* the reaction Mo(CH2CHCH2)* → Mo* + CH2CHCH2* on Mo(111): harmonic transition-state theory on r2SCAN+rVV10//rev-vdW-DF2 (remark: the same calculation in rev-vdW-DF2 missed its lab check on barriers) log10 k$_{fwd}$ (s⁻¹) at 200 °C 5.9, log10 k$_{fwd}$ (s⁻¹) at 300 °C 7.2, log10 k$_{fwd}$ (s⁻¹) at 400 °C 8.0, log10 of the reverse rate coefficient in s⁻¹ per surface site at 300 °C, for unit coverages of the reacting species 9.7
* O$_{3}$* → O$_{2}$* + O* on Ru(10-15): harmonic transition-state theory on RPBE//rev-vdW-DF2 (remark: it probably has a faster way to split; no saddle, as the path falls straight to the products; further bonds break past the saddle) log10 k$_{fwd}$ (s⁻¹) at 200 °C 8.5, log10 k$_{fwd}$ (s⁻¹) at 300 °C 9.2, log10 k$_{fwd}$ (s⁻¹) at 400 °C 9.6, log10 of the reverse rate coefficient in s⁻¹ per surface site at 300 °C, for unit coverages of the reacting species -18.0, reactive sticking coefficient at 300 °C (log10) 0.0